First-principles data

With SevenNet-0 (machine-learned potential), we obtain for ordered Zr0.5Ti0.5WSi2 (Pmm2) a lowest zone-center optical phonon frequency (negative if imaginary) of 49.25 cm^-1.